{"compound": "CsNaTe", "space_group": "#129", "system": "(100) slab, 7.9 Å film", "method": "r²SCAN", "E_vac − E_CBM [eV]": 1.85}
{"compound": "ordered Hf0.5Zr0.5SSe", "system": "nanosheet", "method": "SCAN", "E_vac − E_CBM [eV]": 5.14}
{"compound": "NiGeO3", "space_group": "#148", "system": "(11-20) slab, 9.9 Å film", "method": "HSE03", "E_vac − E_CBM [eV]": 4.51}
{"compound": "hafnium(IV) nitride", "space_group": "#166", "system": "(10-11) slab, 14.6 Å film", "method": "optB88-vdW", "E_vac − E_CBM [eV]": 4.33}
{"compound": "GeAs2Te4", "space_group": "R-3m", "system": "sheet, 2 layers", "method": "LDA", "E_vac − E_CBM [eV]": 4.45}
{"compound": "Ti2Ru3Sb2", "space_group": "R3m", "system": "(11-20) surface, 4.4 Å film", "method": "HSEsol", "E_vac − E_CBM [eV]": 3.95}
{"compound": "cesium tribromide", "space_group": "#166", "system": "(11-20) slab, 16.0 Å film", "method": "HSE06", "E_vac − E_CBM [eV]": 3.94}
{"compound": "ordered W0.5Mo0.5S1.5Se0.5", "system": "nanosheet", "method": "N12", "remark": "doubtful", "E_vac − E_CBM [eV]": 3.94}
{"compound": "dreyerite (bismuth orthovanadate)", "system": "(100) slab, 11.0 Å film", "method": "SG4", "E_vac − E_CBM [eV]": 4.68}
{"compound": "ordered Cd0.6Zn0.4Te", "space_group": "#119", "system": "(100) slab, 4.5 Å film", "method": "HISS", "E_vac − E_CBM [eV]": 2.98}
{"compound": "Cs2SnCl4Br2", "space_group": "#139", "system": "(100) slab, 7.5 Å film", "method": "N12", "E_vac − E_CBM [eV]": 4.19}
{"compound": "K2SbBr5", "space_group": "#5", "system": "(100) slab, 11.8 Å film", "method": "GGA-PBEsol", "E_vac − E_CBM [eV]": 3.75}
{"compound": "NbS2Br2", "system": "Te_Br defect in a sheet, 1 in 12", "method": "r²SCAN", "remark": "doubtful", "E_vac − E_CBM [eV]": 5.03}
{"compound": "TaTi2O6", "space_group": "#162", "system": "(11-20) slab, 9.9 Å film", "method": "HSE12s", "remark": "doubtful: this k-mesh is coarse for a metal", "E_vac − E_CBM [eV]": 3.71}
{"compound": "tricalcium aluminate", "space_group": "#139", "system": "(101) slab, 3.6 Å film", "method": "r²SCAN+D4", "E_vac − E_CBM [eV]": 1.90}
{"compound": "ordered W0.25Mo0.75SeTe", "space_group": "#8", "system": "nanosheet, 3 layers", "method": "LDA", "remark": "doubtful", "E_vac − E_CBM [eV]": 5.29}
{"compound": "HgP2", "space_group": "#96", "system": "(001) slab, 9.8 Å film", "method": "r²SCAN", "E_vac − E_CBM [eV]": 3.47}
{"compound": "ordered ZnS0.6Se0.4", "space_group": "#44", "system": "(100) slab, 7.7 Å film", "method": "r²SCAN", "E_vac − E_CBM [eV]": 3.41}
{"compound": "Cs3GaF6", "space_group": "#148", "system": "(11-20) slab, 10.1 Å film", "method": "HISS+SOC", "remark": "doubtful: the cells may differ in a second way, such as a distortion that only some of them made, so their differences needn't come from the stated change", "E_vac − E_CBM [eV]": 1.29}
{"compound": "RbEuS2", "space_group": "R-3m", "system": "(11-20) surface, 4.1 Å film", "method": "r²SCAN", "E_vac − E_CBM [eV]": 4.50}
{"compound": "CoOsF6", "space_group": "#148", "system": "(11-20) slab, 7.8 Å film", "method": "HISS", "E_vac − E_CBM [eV]": 5.75}
{"compound": "InAlS2Se", "space_group": "#36", "system": "nanosheet, 1 layer", "method": "rev-vdW-DF2", "E_vac − E_CBM [eV]": 4.92}
{"compound": "aluminum monoxycarbide", "space_group": "#122", "system": "(110) slab, 6.2 Å film", "method": "HSE06", "E_vac − E_CBM [eV]": 3.56}
{"compound": "Ba3Sc2Bi4", "space_group": "#12", "system": "(010) slab, 9.9 Å film", "method": "GGA-PBEsol", "E_vac − E_CBM [eV]": 3.19}
{"compound": "SrMg2O3", "space_group": "#71", "system": "(100) slab, 5.0 Å film", "method": "HISS+SOC", "E_vac − E_CBM [eV]": 2.06}
{"compound": "In4TeSe2S", "system": "sheet", "method": "GGA-PBEsol", "remark": "doubtful", "E_vac − E_CBM [eV]": 4.29}
{"compound": "Al2BAs3", "space_group": "#44", "system": "(010) slab, 11.4 Å film", "method": "HSE12", "E_vac − E_CBM [eV]": 3.71}
{"compound": "Sr2ZnNBi", "space_group": "#11", "system": "(010) slab, 6.3 Å film", "method": "r²SCAN+D3(BJ)-ATM", "remark": "doubtful", "E_vac − E_CBM [eV]": 2.82}
{"compound": "ZrMoN2", "space_group": "#157", "system": "(10-10) slab, 15.1 Å film", "method": "HISS", "E_vac − E_CBM [eV]": 3.12}
{"compound": "Cd2HgTe3", "system": "(010) thin film, about 14 Å thick ({110} on the underlying cubic axes), with Se for the outermost Te", "method": "LDA", "E_vac − E_CBM [eV]": 4.84}
{"compound": "ordered MgSe0.5Te0.5", "space_group": "#156", "system": "(11-20) slab, 6.6 Å film", "method": "HISS", "E_vac − E_CBM [eV]": 2.86}
{"compound": "ordered Mg0.4Cd0.6Se0.4Te0.6", "space_group": "#8", "system": "(010) slab, 8.9 Å film", "method": "PBEsol+D3(BJ)", "E_vac − E_CBM [eV]": 3.86}